First-principles data

According to r2SCAN+rVV10, methoxo(methyl)bis(methylcyclopentadienyl)hafnium adsorbed on a full inhibitor layer of butanethiol (bound by BuSH → C4H9* + S* + ½ H2; 2.7 per nm²), less one molecule per cell, on bare W(110) (1.48 nm² cell) has a nearest-neighbor distance from the molecule's C to surface W of 3.31 Å, a z(Hf, precursor) − z(top heavy atom, undisturbed layer) of 1.3 Å and a Q_Bader(adsorbate) of -0.03 e.